First-principles data

We ran DFT-r2SCAN on hexagonal Ca2PtAuP2 (P-6m2, No. 187) (biaxial ε_∥ = +1.5%, (001) plane) and found that its volume is 20.8 A^3/atom.

When tetragonal In2Al2NAs3 (P-4m2, No. 115) is calculated with PBEsol+D3(BJ)-ATM, the volume is 21.4 A^3/atom.

When orthorhombic HfZr2Co3Zn3In3 (Imm2, No. 44) (biaxial ε_∥ = +1.5%, (001) plane) is calculated with DFT-r2SCAN, the volume is 16.2 A^3/atom.

When Ir4Ni2AlIn5 (I4/mmm) is calculated with MACE-MPA-0 (machine-learned potential), the volume is 16.1 A^3/atom.

We ran PET-OMAD-S (machine-learned potential) on trigonal Ca3Bi2 (calcium bismuthide) (P-3m1, No. 164) and found that its volume is 33.8 A^3/atom.

When tetragonal BaTaO3 (P4/mmm, No. 123) is calculated with HISS+SOC, the volume is 13.5 A^3/atom.

When tetragonal LaPtAs (I41md, No. 109) (biaxial ε_∥ = -1.5%, (110) plane) is calculated with OFR2, the volume is 21.9 A^3/atom.

We ran PET-OMat-S+D3(BJ) (machine-learned potential) on monoclinic LuAlBr6 (C2, No. 5) and found that its volume is 29.9 A^3/atom.